Calculations on Cu1 In1 Se3 Zn1 (space group Cm, #8) with MS-PBEl yield a calculated E_gap of 0.00 eV.
With PBEsol, we obtain for Mg3 S8 V2 (space group R-3m, #166) a calculated E_gap of 0.63 eV.
Calculations on H4Pb2CuO4Br2 (space group P4mm) with r²SCAN yield a calculated E_gap of 0.92 eV.
Calculations on ZnS (space group Cmc21) (on the lattice of MnS) with PBEsol yield a calculated E_gap of 1.98 eV. Experiment gives unstrained ZnS (phase not stated) a band gap of 3.6 eV (300 K).